r2SCAN meta-GGA run on HfTiNbPd (P4mm) finished: lattice parameter along the a axis = 3.267 Å, c-axis lattice parameter = 6.609 Å, density = 10.02 g/cm3, average nearest-neighbor distance ⟨dNN⟩ = 2.810 Å, min. internuclear distance = 2.787 Å
HSE06 hybrid DFT run on Ba2LaRuO6 (R-3), Sc atom occupying a Ba lattice site, 1/6 substitution (remark: not the ground state; doubtful) finished: calculated largest spacing between adjacent energy levels near the Fermi level = 0.907 eV